Computed values

Calculations on a single S adatom on Rh(111) with PBEsol yield a closest Rh separation at the diffusion saddle point (lowest-barrier hop) of 2.19 Å, a h_TS of the easiest hop (zero at the clean surface's outermost atom) of 1.70 Å, a Bader charge at the transition state of the lowest-barrier hop of -0.25 e and a magnitude of the adatom's Hirshfeld spin moment at the transition state of the lowest-barrier hop of 0.00 μ_B.